Calculated properties

HSE predicts that the (10-10) surface of Zr6GeBi2 [P-62m] (13.2 Å film) has an electron work function of 3.73 eV.
GGA-PBEsol gives HfTi4MoN6 [C2/m, No. 12] an average volume per atom of 9.8 Å³/atom.
GGA-PBEsol gives LaIrIn4 [Pmma] a K_0 of 87 GPa.
GGA-PBEsol gives a neutral Sc vacancy (site 3 of 4) in Sc8N5 [R-3m] (52-atom cell) a mean density of states in a window of roughly ±0.4 eV centred on E_F of 0.473 states/eV per atom.
r2SCAN+D3(BJ) gives HfZrMoS6 [P312, No. 149] an average volume per atom of 20.5 Å³/atom.
optB86b-vdW predicts that Zn substituting for Al (site 1 of 2) in Ga4Al2N3P3 [P2] (1 in 8) (remark: doubtful: it includes the strain energy of another functional's geometry) has an energy of substitution of 1.71 eV.
HSE gives V_Hf⁰ (site 3 of 3) in Hf3Zr2CN4 [R3m, No. 160] (30 atoms per supercell, pure elements as reference) (remark: doubtful: it includes the strain energy of another functional's geometry) an energy of formation of 2.66 eV.
GGA-PBEsol predicts that PbSn2HgTe4 [Pmmm, No. 47] has an average volume per atom of 30.6 Å³/atom.
r²SCAN predicts that Ge_i⁰ in Ba2CuGa3Ge4 [P-4m2, No. 115] (30-atom simulation cell) has a maximum host-atom displacement Δr_max of 1.170 angstrom.
PET-OMat-S (machine-learned potential) predicts that Hf4S [P2/c, No. 13] has a K_0 of 108 GPa.
HSE predicts that V_Al⁰ in Pt3AgCu2Al2 [Pmmm, No. 47] (32-atom simulation cell) has a mean density of states in a window of roughly ±0.4 eV centred on E_F of 0.204 states/eV per atom.
HISS predicts that V_Fr⁰ in Fr2LiInCl6 [Fm-3m, No. 225] (30-atom simulation cell) (remark: doubtful) has a net spin magnetization integrated over the cell of 1 μ_B.